SnNbF$_{7}$ (P2$_{1}$/m, #11) was studied in r2SCAN+rVV10, where its exfoliation energy equals 29.7 meV/Å², its exfoliation energy equals 81 meV/atom and its exfoliation energy without relaxing the layer equals 51.8 meV/Å².